[DFT-r2SCAN] YMoN3 in P2_1/m, evaluated at temperature T = 300 K: median mean free path of heat-carrying phonons = 59 nm, median heat-carrier speed = 3.2 km/s, median heat-carrier lifetime = 16 ps
[HSE06 with spin–orbit coupling] Ca4ZnO5 in I4, electrons: absolute Seebeck coefficient S(T = 300 K) at doping level N = 1e+18 cm⁻³ = -381 uV/K, absolute Seebeck coefficient S(T = 300 K) at doping level N = 1e+19 cm⁻³ = -193 uV/K, absolute Seebeck coefficient S(T = 300 K) at doping level N = 1e+20 cm⁻³ = -59 uV/K
[r2SCAN with spin–orbit coupling] KPd2O3 in R-3m, free carriers (electrons) (remark: The undoped crystal's own electrons and holes change the coefficient by 10 μV/K or more up to 10¹⁹ per cm³ at 600 K and up to 10²⁰ at 900 K, and the second set's often at heavier doping and lower temperature too. Those values, of which some even have their sign reversed, hang on the gap, and on giving electrons and holes the same relaxation time. r2SCAN usually makes a gap too narrow. HSE06 gives these bands a gap of 1.71 eV): absolute Seebeck coefficient S(T = 300 K) at doping level N = 1e+18 cm⁻³ = -768 uV/K, absolute Seebeck coefficient S(T = 300 K) at doping level N = 1e+19 cm⁻³ = -570 uV/K, absolute Seebeck coefficient S(T = 300 K) at doping level N = 1e+20 cm⁻³ = -372 uV/K, absolute Seebeck coefficient S(T = 300 K) at doping level N = 1e+21 cm⁻³ = -174 uV/K
[DFT-r2SCAN] BiSnSbO6 in P-31c: square root of the per-axis mean-square displacement (MSD) of Bi at 298 K = 0.078 Å, square root of the per-axis mean-square displacement (MSD) of Sn at 298 K = 0.065 Å, square root of the per-axis mean-square displacement (MSD) of Sb at 298 K = 0.061 Å, square root of the per-axis mean-square displacement (MSD) of O at 298 K = 0.084 Å